When a neutral Sn interstitial in HfSn3S6Se2 in P3m1 (36-atom cell) is calculated with r²SCAN50, the calculated largest spacing between adjacent energy levels near the Fermi level is 0.875 eV and the calculated energy gap between occupied and unoccupied states is 0.000 eV.